First-principles data

- Bi₃Pd₂Sr₂, thin (100)-oriented layer, ≈11-Å-thick layer with the outermost Bi substituted by Sb, indices in the ordered crystal's lattice basis: HSE computed VBM–CBM gap 0.0 eV